[r²SCAN+rVV10 with HSE06 band edges] fcc gold(111)/titanium dioxide (101) (I41/amd) stack (remark: this method failed a lab check: a barrier's change between two metals on one substrate): Schottky barrier height for electrons = 0.29 eV, Schottky barrier height for holes = 3.30 eV; vs observed: Au on TiO2: Schottky barrier for electrons = 0.95 eV (298 K, 35 nm sputtered Au, in air, barrier raised by adsorbed oxygen, current-voltage)
[r²SCAN+rVV10] Pnma SrSnO3(001) on Cmce P(010): work per unit area to separate the interface into two free surfaces = 0.72 J/m2, shortest interatomic distance across the interface = 1.52 Å, dipole-induced potential shift at the interface = 0.63 eV